Calculated properties

| crystal | space group | case | functional | remark | result |
|---|---|---|---|---|---|
| amorphous SiO2 with 4.1 OH/nm² | - | reaction O-[C4H12NSi]* + MoO2Br2 → O-MoOBr2(O[C4H12NSi])* at a full inhibitor layer of bis(dimethylamino)dimethylsilane (bound by SiMe2(NMe2)2 + H* → SiC4H12N* + C2H7N; 2.1 per nm²), less one molecule per cell,, 1.45 nm² cell | HSE06-D3(BJ)//r2SCAN+rVV10 | not checked against measurements; one patch of a glass that a learned potential made; the reference layer relaxed to a lower form; the slab has a lower form | reaction energy (from the separated reactants to the adsorbed products) -0.61 eV |
| Rh(PF3)2/Rh(111) | - | - | rev-vdW-DF2 | - | net Bader charge on the adsorbate -0.05 e; work function change on adsorption (one adsorbate per 1.01 nm²) 0.23 eV; highest harmonic wavenumber of the adsorbate 860 cm-1 |
| bare Ru(0001) | - | reaction EtOH → OEt* + H* (by O-H scission; EtOH = ethanol), 1.01 nm² cell | r2SCAN+rVV10 | this method missed its lab check on barriers | activation barrier (from the adsorbed state) 0.78 eV; transition-state energy (relative to the separated reactants) -0.23 eV |
| regular Si-Si bond near the SiO2/Si0.5Ge0.5(001) interface with Si0.5Ge0.5 strained to Si | - | 1.4 Å into the Si0.5Ge0.5 from interface 1, at a site bonded to 1 Ge + 1 O + 2 Si | HSE06 | one site in one model | net spin moment (charge state +2) 0.00 μB; shortest distance across the vacancy, Si-Si (charge state +2) 3.06 Å |
| Cu | Fm-3m | close-packed B-type step (triangular microfacet) on the (111) surface, unreconstructed, one layer high, from the vicinal (553) surface with terraces 9.5 Å wide | RPBE on rescaled PBEsol geometries | the same calculation in r2SCAN+rVV10 missed its lab check | step formation energy per period 223 meV; step formation energy per length 85.6 meV/Å |
| H2O/Mo(321) | - | - | RPBE//rev-vdW-DF2 | the same calculation in rev-vdW-DF2 missed its lab check | adsorption energy (negative if bound) -0.47 eV |
| hydrogen transfer from adsorbed C2H5 to the N-terminated ε-TaN(10-11) surface to form adsorbed C2H4 | - | - | harmonic transition-state theory on r2SCAN+rVV10//rev-vdW-DF2 | the same calculation in rev-vdW-DF2 missed its lab check on barriers | log10 of the forward rate constant in s⁻¹ (200 °C) 9.4; log10 of the forward rate constant in s⁻¹ (300 °C) 10.1; log10 of the forward rate constant in s⁻¹ (400 °C) 10.6; log10 of the backward rate constant in s⁻¹ (300 °C, per site at unit coverages) 1.6 |
| the gas-phase ion-pair formation e⁻ + InMe2(SMe) → InMe(SMe)⁺ + CH3⁻ + e⁻ | - | - | CCSD(T)//ωB97X-D3(BJ) | not checked against measurements | thermochemical threshold energy at 0 K 8.98 eV |
| amorphous Ta2O5 with 4.7 OH/nm² | - | reaction O-H* + MoOCl4 → O-MoOCl3* + HCl, 1.27 nm² cell | HSE06-D3(BJ)//r2SCAN+rVV10 | r2SCAN+rVV10 missed its lab check on barriers; a lower path may exist; a proton moves first, over the path's highest saddle; one patch of a glass that a learned potential made; other bonds change too; the slab has a lower form | transition-state energy (relative to the separated reactants, after a proton's move) -1.59 eV |
| the Σ51 (117)[1-10] symmetric tilt grain boundary in diamond-cubic Si | - | - | HSE06 | not checked against measurements; may depend on the cell's size | grain boundary energy 0.610 J/m² |
| Si28B6P4O75 model of BPSG with three B and two P for every 14 Si | - | reaction P-O + H2O → P-OH + H-O of one molecule with one P-O bond, at one 1.57 Å bond picked for a low transition state, with the attacked P bonded to 4 O, and the leaving O to 1 P and 1 Si at an angle of 128° to the bond, in the product | r2SCAN+rVV10 | the glass is a bond-switching model | distance from the attacked P to the leaving O 3.06 Å; distance from the attacked P to the molecule's O 1.56 Å; distance from the molecule's O to the transferred H 4.14 Å; distance from the leaving O to the transferred H 0.96 Å |
| gaseous AlMe(nBu) | - | name: butyl(methyl)aluminium | B2GP-PLYP-D3(BJ)//ωB97X-D3(BJ) | not checked against measurements | vertical ionization energy 6.62 eV; vertical electron affinity 0.42 eV; adiabatic electron affinity 0.88 eV; anion vertical detachment energy 1.11 eV |
| clean NiSi(010) (Pnma setting, b the shortest axis) | - | surface Si atom (bonded to 4 Ni and Si, and to F of the adsorbate; 0.1 Å above the adsorbate-free surface's top heavy atom) beside reacted SiF4 (split into F3Si (on Si) and F (on Si)), coverage 0.89 per nm² | RPBE ΔSCF on r2SCAN+rVV10 geometries | its lab check passed, but had no case like this; the thin slab distorts; the surface is metastable, as it has a lower form; other products may be lower | core-level Si 2p3/2 binding energy (from the Fermi level, calibrated to one measured line) 100.12 eV; core-level Si 2p3/2 binding-energy shift (relative to the substrate's own line) 0.44 eV |
| polar orthorhombic (Pca21) Hf0.5Zr0.5O2 with Zn on 3.12% of the cation sites and compensating vacancies on 1.56% of the O sites | - | (001) film at -2% biaxial strain, one quasi-random Zr16Hf15ZnO63 cell | HSE06 on r2SCAN+rVV10 geometries | not checked against measurements | calculated band gap (counting any defect levels) 5.20 eV |
| an O dangling bond (backed by one Si) near the interface of SiO2 on Si(001) (model 3) | - | 5.4 Å into the amorphous SiO2 from interface 1, Fermi level at the VBM of Si, against H2 molecules | HSE06 | one site in one model; not checked against measurements | formation energy from the H-passivated site (charge 0) 3.16 eV; formation energy from the H-passivated site (charge -1) 3.05 eV |
| 4H-SiC | - | B(Si)-Va(C) associate, in its lowest form at each charge | HSE06 | not checked against measurements | transition level above valence band (0/-1) 2.66 eV; pressure coefficient of the transition level's height above the valence band (0/-1) 0 meV/GPa; pressure coefficient of the transition level's depth below the conduction band (0/-1) 3 meV/GPa |